Computed values

ordered Na0.25Li0.75O (space group No. 8)
functional: GGA-PBEsol
static k value: 10.0